Calculated properties

- 4H-SiC (space group P63mc), Mg on Si's site next to P on Si's site, 4H polytype, charge +1, spin 1, on the quasi-cubic site of Si and the quasi-cubic site of Si, about C1 symmetry, nucleus: Si with 4 C at 1.85 to 1.88 Å, 1.85 Å from the atom with the most spin: DD-PBE0 on HSE06 geometries (remark: the isotropic part lacks core polarization) isotropic hyperfine constant a(²⁹Si) 14.2 MHz, axial spin-dipolar term b of the ²⁹Si A-tensor (A∥ = a_iso + 2b) -0.49 MHz